{"formula": "Li2S", "sg": "Pnma", "case": "-1.5% equibiaxial strain in (100)", "xc": "DD-r²SCANH", "computed minimum direct band gap [eV]": 6.203}
{"formula": "B2S3", "sg": "Cmc21", "case": "+1% uniaxial strain along [100], other dimensions held", "xc": "HSE12s", "computed minimum direct band gap [eV]": 3.195}
{"formula": "CsAu", "sg": "Fm-3m", "xc": "DFT (PBEsol)", "computed minimum direct band gap [eV]": 1.897}
{"formula": "SnMgSSe", "sg": "P-4m2", "xc": "evGW0@r²SCAN", "computed minimum direct band gap [eV]": 1.143}